DFT results

When Li2GeWO6 (P4/m) is calculated with revPBE, the CBM effective mass is 0.31 mₑ. When NbIr3 (Pm-3m) is calculated with DFT-PBE, the computed VBM–CBM gap is 0.00 eV. We ran RPBE on ZrTaV2Si4 (Pmmm) and found that its density of states within about 0.2 eV of the Fermi energy is 0.602 states/eV per atom. When ordered Mg0.5Zn0.5O (P3m1) is calculated with DFT-PBE, the computed VBM–CBM gap is 1.75 eV. In experiments on Mg0.5Zn0.5O (alloy), the band gap is 4.5 eV (film).